Simulation summary

Within PBEsol ΔSCF on r2SCAN+rVV10 geometries, an O atom (in CO2; bonded to C; accepting an H bond from O) of reacted CO2 (turned into CHO3 (with OH from the slab, on Hf)) on amorphous HfO2 with 6.7 OH per nm² (coverage 0.84 per nm²) (remark: not checked against measurements; one small patch, and a learned potential made the glass; other products may be lower) is found to have a core-level O 1s binding-energy shift (relative to O bonded to C in gaseous CO2) of -5.50 eV.
Within scalar-relativistic LDA, an isolated pair of neutral Kr and Rh atoms (lowest electronic state found, spin-unrestricted) (remark: unlike r2SCAN's) is found to have a net number of unpaired spins (0.35 Å apart) of 3, a net number of unpaired spins (2.6 Å apart) of 1, a net number of unpaired spins (2.8 Å apart) of 1 and a net number of unpaired spins (3 Å apart) of 1.
Within LAK on r2SCAN geometries, an In atom (bonded to 5 O; 3.57 Å from the defect) at interstitial H (charge -1; as H on metal; nearest metals In at 1.9 Å, Zn at 2.0 Å, In at 2.0 Å, Ga at 3.2 Å and In at 3.5 Å) in non-crystalline In–Ga–Zn oxide with [In]:[Ga]:[Zn] = 4:1:1 (remark: such values missed their lab check, which had only other elements; a learned potential made the glass; usually not the lowest form at this charge) is found to have a quadrupole coupling C_Q of ¹¹⁵In of -153 MHz.
An O atom (neighbours Ga at 1.90 Å (which has 4 O), Ga at 1.95 Å (4 O), Ga at 1.98 Å (4 O); 2.73 Å from the defect) at an O vacancy holding one H (charge -1; as H on metal; the missing O was bonded to 1 Ga and 3 Zn; nearest metals Zn at 2.0 Å, Ga at 2.2 Å, Zn at 2.5 Å, Zn at 2.5 Å and Zn at 2.7 Å) in low-density a-InGaZnO4 model with ρ = 5.53 g·cm⁻³ was studied in r2SCAN (remark: such values missed their lab check; a learned potential made the glass; it may ionize in a larger cell; metals trap two of the electrons, and in HSE06 such forms are almost never as stable as charge +1), where its quadrupole coupling C_Q of ¹⁷O equals 5.74 MHz and its field-gradient asymmetry η equals 0.67.
Within r2SCAN on r2SCAN+rVV10 geometries, a surface O atom (bonded to H and Si, and to Ta of the adsorbate; donating an H bond to O; 0.1 Å below the adsorbate-free surface's top heavy atom) beside the adsorbed product of the step O-H* + TaCl5 → O-TaCl4* + HCl on (101) surface of α-cristobalite SiO2 with a single-silanol density of 4.9 nm⁻² (at a coverage of 0.61/nm²) (remark: the product may have lower forms) is found to have a Bader charge of O (ground state) of -1.47 e and a Bader charge of O (with the core hole, counting its charge) of -0.92 e.
An ordered monolayer of the carboxylic acid C9H18O2 (R-COOH → RCOO* + ½ H2, R = octyl) on bare Mo(110) (4.77 molecules per nm², 1 per cell) was studied in optB88-vdW on rev-vdW-DF2 geometries (remark: not checked against measurements; a carboxylate has bent over, and binds through its carbon too), where its reaction energy per molecule (from the uncoated surface and the gas, negative if favourable) equals -3.20 eV.
Within HSE06, an O vacancy near the interface of SiO2 on Si0.75Ge0.25(110) strained to Si (0.6 Å into the amorphous SiO2 from interface 2, at a site bonded to 2 Si) (remark: one site in one model; not converged with the cell's size; this method missed its lab check) is found to have an effective correlation energy U (charge +1) of -2.57 eV.
Within rev-vdW-DF2, the reaction Ru(C2H5)Cp(CO)2* → Ru(cyclo[CCHCHCHCH])(C2H5)(CO)2* + H* on Ru(0001) precovered with 7.5 H per nm² (simulation cell of 1.59 nm² in the surface plane) (remark: this method missed its lab check on clean surfaces' barriers) is found to have an activation barrier from the adsorbed reactant of 0.20 eV, an energy of the transition state relative to the gas-phase reactant of -2.40 eV and an energy of the transition state less that on the clean surface, both relative to the gas of 0.22 eV.
Within r2SCAN, LiSr2Ge3 [Pnnm] (r2SCAN structure, axes c < a < b) is found to have a ballistic conductance per area (across the (001) plane) of 0.265 ×10¹⁵ S/m², a ballistic conductance per area (across the (100) plane) of 0.107 ×10¹⁵ S/m², a ballistic conductance per area (across the (010) plane) of 0.0280 ×10¹⁵ S/m², a ballistic conductance per area (across the (110) plane) of 0.0801 ×10¹⁵ S/m², a ballistic conductance per area (across the (101) plane) of 0.249 ×10¹⁵ S/m² and a ballistic conductance per area (across the (011) plane) of 0.247 ×10¹⁵ S/m².
an interstitial K in fluorinated silica glass (SiOF) containing 7% F (q = +1, midgap Fermi level, mean over the most stable site in each supercell) was studied in r2SCAN+rVV10 on r2SCAN geometries (remark: not checked against measurements; the glass is a bond-switching model), where its solution energy (against bulk K) equals -2.74 eV and its solution energy (against a free K atom) equals -3.66 eV.
CF on β-Si3N4(0001) with surface coverages of 6.0 NH2/nm² and 6.0 NH/nm² (coverage 0.67 per nm², reacted: CH2NF (with NH2 from the surface, on Si)) was studied in ωB97M-V//r2SCAN+rVV10 (remark: not checked against measurements; other products may be lower), where its reactive adsorption energy from the gas (negative if exothermic) equals -2.21 eV.
Within PBEsol, pseudomorphic Ni/Au(100) (remark: the same calculation in r2SCAN+rVV10 missed its lab check on wetting) is found to have an energy per atom to add monolayer 1 from the unstrained bulk metal (negative if it wets) of 1.01 eV, an energy per atom to add monolayer 2 from the unstrained bulk metal of 0.01 eV, an energy per atom to add monolayer 3 from the unstrained bulk metal of 0.12 eV, a change in surface energy from the first monolayer, against the bulk metal of 1.93 J/m², a binding energy per atom of the first monolayer against free atoms (positive if bound) of 4.45 eV and an energy per atom to bury the first monolayer under the substrate's top layer of -0.86 eV.